| Crystal | Symmetry | Case | Functional | Remark | Result |
|---|---|---|---|---|---|
| InBi2Te4 | R-3m | - | HISS | - | average DOS within approximately ±0.2 eV of the Fermi level 0.416 states/eV per atom |
| FePt5 | P-62m | (10-10) surface, 4.1 Å thick film | LDA | - | average DOS within approximately ±0.2 eV of the Fermi level 1.643 states/eV per atom; max. atomic spin moment m_s 3.094 μB |
| NbNiSn | F-43m | (110) surface, 6.3 Å thick film | r²SCAN | - | average DOS within approximately ±0.2 eV of the Fermi level 0.551 states/eV per atom |
| Co3PtPd2 | C2/m | (100) surface, 5.5 Å thick film | HSE06 | doubtful: the cells may be in different spin or electronic states, so their differences needn't come from the stated change | average DOS within approximately ±0.2 eV of the Fermi level 0.309 states/eV per atom; spin polarization near E_F -20.25 %; max. atomic spin moment m_s 2.396 μB |
| Y5CS5 | C2/m | (100) surface, 11.5 Å thick film | r²SCAN | - | average DOS within approximately ±0.2 eV of the Fermi level 0.213 states/eV per atom |
| Rb2TcCl2I4 | C2/m | (110) surface, 18.3 Å thick film | r2SCAN-L | - | average DOS within approximately ±0.2 eV of the Fermi level 1.485 states/eV per atom |
| W2RuNi2Si4 | P3m1 | (11-20) surface, 7.8 Å thick film | WC | - | average DOS within approximately ±0.2 eV of the Fermi level 0.517 states/eV per atom |
| Ni7Al3 | C2/m | (010) surface, 3.6 Å thick film | WC | - | average DOS within approximately ±0.2 eV of the Fermi level 1.090 states/eV per atom |
| SrMg2InGe | I4mm | (100) surface, 4.5 Å thick film | HSE06 | - | average DOS within approximately ±0.2 eV of the Fermi level 0.454 states/eV per atom |
| LaY2Sc2 | P4/mbm | (100) surface, 9.1 Å thick film | vdW-DF3-opt1 | - | average DOS within approximately ±0.2 eV of the Fermi level 1.986 states/eV per atom |
| Cu2Te | Cmcm | - | r2SCAN+D3(BJ) | - | average DOS within approximately ±0.2 eV of the Fermi level 0.404 states/eV per atom |
| BaIr2In5 | Immm | (010) surface, 11.8 Å film | r²SCAN | - | average DOS within approximately ±0.2 eV of the Fermi level 0.541 states/eV per atom |